According to PET-OMAD-S (machine-learned potential), Ta2TiW2C5 (#12) has a lowest ω_opt(Γ) (< 0 if imaginary) of 73.96 cm⁻¹.

According to r2SCAN+SOC, CrSi2-type HfSn2 ((0001)-plane biaxial strain: +1.2%) has an average volume per atom of 22.7 Å³ per atom.